Crystal; Symmetry; Theory; Result
C₁₂H₈S₄; P1̄; r2SCAN+rVV10 shifted to the HSE06 gap; "refractive index at 589 nm (at 39° from b) 1.82; refractive index at 589 nm (at 15° from a) 2.07; refractive index at 589 nm (nearly perpendicular to the ab plane) 2.35"
Mg8PdZn2; C2/m; r2SCAN meta-GGA; "field gradient Vzz (Pd) -2.17 ×10²¹ V/m²; field gradient's asymmetry (Pd) 0.87; quadrupole coupling size (Pd) 34.7 MHz; highest NQR line (Pd) 9.38 MHz; field gradient Vzz (Zn) 2.09 ×10²¹ V/m²; field gradient's asymmetry (Zn) 0.61"
titanium tin phosphide Ti₂SnP; R3m; r2SCAN meta-GGA; "nearest neighbours (Ti–P) 2.40 Å; nearest neighbours (Ti–Sn) 2.92 Å"
MnSb₄Se₇; Cm; r2SCAN+rVV10; largest spin moment within a sphere 4.32 μB